| compound | space group | system | method | result |
|---|---|---|---|---|
| Li2SrGeSe4 | I-42m, No. 121 | - | PET-OMat-S (machine-learned potential) | volume 24.8 Å³ per atom |
| Sr2Mn3Bi2O2 | I4/mmm | no spin | r²SCAN | density of states within about 0.4 eV of the Fermi level 0.979 states/eV per atom |